First-principles data

crystal, system, method, remark, result
the reaction Ir(EtCp)(chd)* + O* → Ir(cyclo[C(CHCH3)CHCHCHCH])(chd)* + OH* on Ir(211) precovered with 7.7 O per nm², "1.82 nm² cell, chd: 1,3-cyclohexadiene", rev-vdW-DF2, -, "breaking C-H bond distance at the TS 1.48 Å; forming H-O bond distance at the TS 1.19 Å; rigid-slab imaginary frequency at the first-order saddle point, given as a positive number 1501 cm-1; Q_ads^TS (Bader, net) -0.17 e; ZPE correction to E_a,fwd -0.12 eV"
the reaction Rh(acac)(CO)2* → Rh(CH3C(O)CHC(CH2)O)(CO)2* + H* on Rh(211) precovered with 11.2 H per nm², "1.78 nm² cell, acac: acetylacetonate", rev-vdW-DF2, "the barrier may be too high, as the path starts above the reactants' lowest state", "breaking C-H bond distance at the TS 1.47 Å; rigid-slab imaginary frequency at the first-order saddle point, given as a positive number 874 cm-1; Q_ads^TS (Bader, net) -0.55 e; ZPE correction to E_a,fwd -0.16 eV"
(CH₃)₃CNH₂(ads) → CH₃C(CH₂)(CH₃)NH₂(ads) + H(ads) on Me-amd-precovered (3.1 nm⁻²) Ru(0001), "1.59 nm² cell, Me-amd: N,N'-dimethylacetamidinate", rev-vdW-DF2, -, "breaking C-H bond distance at the TS 1.51 Å; rigid-slab imaginary frequency at the first-order saddle point, given as a positive number 1000 cm-1; Q_ads^TS (Bader, net) -0.14 e; ZPE correction to E_a,fwd -0.14 eV"